| Compound | Symmetry | System | Method | Remark | Result |
|---|---|---|---|---|---|
| RhCu5 | R32 | - | DFT (r2SCAN) | - | atomic volume 12 Å^3/atom |
| ZrTaGe2Si2 | C2/m | - | SOGGA | doubtful: it includes the strain energy of another functional's geometry | formation energy per atom -0.5 eV/atom |
| HfGe2 | Fddd | on the lattice of TiGe2 | DFT-PBEsol | - | density of states within about 0.2 eV of the Fermi energy 0.284 states/eV per atom; Drude ħω_p (rms average over x, y and z) 5.963 eV; directionally averaged resistivity–mean free path product 12.50 10⁻¹⁶ Ω m² |
| fluorite-type PtGa2 | - | +2% uniaxial deformation along [001], cell otherwise fixed | DFT-PBEsol | - | density of states within about 0.2 eV of the Fermi energy 0.394 states/eV per atom; mean magnitude of the group velocity on the Fermi surface 10.21 10⁵ m/s; Drude ħω_p (rms average over x, y and z) 8.172 eV; intraband plasma frequency ω_p (E ∥ ab) 8.072 eV; c-axis Drude plasma frequency 8.369 eV; directionally averaged resistivity–mean free path product 8.148 10⁻¹⁶ Ω m² |
| ordered KNa0.5Li0.5Te0.25Se0.75 | Fmm2 | - | DFT-PBEsol | - | shear modulus (VRH average) 11.96 GPa; Young's modulus (Voigt–Reuss–Hill average) 30.46 GPa; largest normal-mode wavenumber at the simulation cell's Brillouin-zone center 306.8 cm⁻¹; enthalpy of mixing ΔH_mix from the P-4m2 end members K2NaLiTe2 and K2NaLiSe2 8.658 meV per atom; Voigt-Reuss-Hill Poisson ratio ν_VRH 0.273; longitudinal acoustic velocity (polycrystalline average) 3.635 km/s |
| AgCu8 | I4/mmm | (001) biaxial strain, ε = +1.6% | DFT (r2SCAN) | - | out-of-plane strain normal to (001) -2.454 % |
| Cd2LaZn3 | P6/mmm | with the lattice vectors of Mg2LaZn3 | hybrid DFT (HSE06) | - | computed bandgap energy 0.0 eV |
| SiO2 | C2 | -1.6% biaxial strain in the (010) plane | DFT (r2SCAN) | - | lowest Γ-point phonon frequency excluding acoustic modes (imaginary reported as negative) 39.26 cm⁻¹ |
| Li6AsBi | P-6m2 | - | DFT-PBEsol | without LO-TO splitting | highest Γ-point phonon frequency 458 cm⁻¹ |
| Cu2ZnSiSe2Te2 | Fmm2 | - | PET-OMAD-S (machine-learned potential) | - | shear modulus (VRH average) 25.12 GPa; Young's modulus (Voigt–Reuss–Hill average) 66.44 GPa; Voigt-Reuss-Hill Poisson ratio ν_VRH 0.322; longitudinal acoustic velocity (polycrystalline average) 4.127 km/s; polycrystalline transverse sound velocity 2.113 km/s; Debye temperature (elastic) 246.5 K |
| MgBeZn2Se4 | P3m1 | - | DFT-PBEsol | - | second-order elastic constant C13 37.07 GPa; second-order elastic constant C33 126.7 GPa; second-order elastic constant C44 19.34 GPa; Voigt-Reuss-Hill Poisson ratio ν_VRH 0.321; longitudinal acoustic velocity (polycrystalline average) 4.566 km/s; polycrystalline transverse sound velocity 2.344 km/s |
| ordered Ba0.5Ca0.5Mg | P4/mmm | - | MS0 | - | density of states within about 0.2 eV of the Fermi energy 0.875 states/eV per atom; mean magnitude of the group velocity on the Fermi surface 4.169 10⁵ m/s |
| BaSrHfS4 | P2_1/m | - | hybrid DFT (HSE06) | - | computed bandgap energy 3.4 eV |
| Li2ZnGeTe2Se2 | P1 | - | DFT-PBEsol | doubtful | CBM effective mass 0.62 mₑ |
| Ca2AuO2Br | R-3m | - | DFT (r2SCAN) | - | CBM effective mass 0.58 mₑ |
| ordered Mg0.4Cd0.6S | Imm2 | (100) in-plane biaxial strain of +2%, no out-of-plane cell relaxation | DFT-PBEsol | - | computed minimum vertical band gap 1.494 eV |
| CsAuO | Cmcm | - | hybrid DFT (HSE06) | - | computed minimum vertical band gap 2.792 eV |
| LaAgIn3 | I4mm | - | hybrid DFT (HSE06) | - | computed bandgap energy 0.0 eV |
| Sc2NbZn | P4/mmm | (100) biaxial strain, ε = -3.6% | TASK | - | density of states within about 0.2 eV of the Fermi energy 0.747 states/eV per atom; mean magnitude of the group velocity on the Fermi surface 3.794 10⁵ m/s |
| VO | P4/nmm | - | hybrid DFT (HSE06) | - | lowest Γ-point phonon frequency excluding acoustic modes (imaginary reported as negative) 35.39 cm⁻¹ |
| Y3RuAl3Sn2 | P-62m | - | hybrid DFT (HSE06) | - | computed bandgap energy 0.0 eV |
| ordered In0.5Ga0.5S0.75Se0.25 | Cm | - | DFT (LDA) | - | hole effective mass (harmonic mean over directions) 0.269 mₑ |
| MnWV4 | F-43m | - | AM05 | - | density of states within about 0.2 eV of the Fermi energy 0.898 states/eV per atom; spin polarisation in the vicinity of the Fermi level 61.57 %; maximum atom-resolved spin moment 2.591 Bohr magnetons |
| CdHgMg4S6 | P3m1 | - | DFT-PBEsol | - | CBM effective mass 0.20 mₑ |